Simulation summary

* La$_{2}$Rh$_{2}$Cd (P4/mbm, No. 127), r2SCAN-relaxed structure: HSE06 + Boltzmann transport with a constant mean free path (remark: not checked against measurements) Δρ$_{⊥}$/ρ$_{0}$ (orbital, averaged over three axes, Bλ = 100 T·nm) 2.3 %, Δρ$_{⊥}$/ρ$_{0}$ (orbital, averaged over three axes, Bλ = 1000 T·nm) 45 %, three-axis-averaged longitudinal orbital magnetoresistance at Bλ = 100 T·nm 0.97 %, three-axis-averaged longitudinal orbital magnetoresistance at Bλ = 1000 T·nm 20 %
* Au4Al (P213), r2SCAN structure: r²SCAN+SOC + Boltzmann transport with a constant mean free path (remark: not checked against measurements) Δρ$_{⊥}$/ρ$_{0}$ (orbital, averaged over three axes, Bλ = 100 T·nm) 4.6 %, Δρ$_{⊥}$/ρ$_{0}$ (orbital, averaged over three axes, Bλ = 1000 T·nm) 100 %, three-axis-averaged longitudinal orbital magnetoresistance at Bλ = 100 T·nm 2.0 %, three-axis-averaged longitudinal orbital magnetoresistance at Bλ = 1000 T·nm 24 %
* CaPtSn (Pnma, No. 62), at the r2SCAN equilibrium geometry, lattice constants ordered b < a < c: LAK + Boltzmann transport with a constant mean free path (remark: not checked against measurements) Δρ$_{⊥}$/ρ$_{0}$ (orbital, averaged over three axes, Bλ = 100 T·nm) 1.9 %, Δρ$_{⊥}$/ρ$_{0}$ (orbital, averaged over three axes, Bλ = 1000 T·nm) 37 %, three-axis-averaged longitudinal orbital magnetoresistance at Bλ = 100 T·nm 0.94 %, three-axis-averaged longitudinal orbital magnetoresistance at Bλ = 1000 T·nm 16 %
* tantalum tetratelluride (P4/mcc, No. 124), r2SCAN-relaxed structure: LAK + Boltzmann transport with a constant mean free path (remark: not checked against measurements; without dispersion, so weakly bound layers or chains may lie too far apart) Δρ$_{⊥}$/ρ$_{0}$ (orbital, averaged over three axes, Bλ = 100 T·nm) 1.4 %, Δρ$_{⊥}$/ρ$_{0}$ (orbital, averaged over three axes, Bλ = 1000 T·nm) 35 %, three-axis-averaged longitudinal orbital magnetoresistance at Bλ = 100 T·nm 0.74 %, three-axis-averaged longitudinal orbital magnetoresistance at Bλ = 1000 T·nm 18 %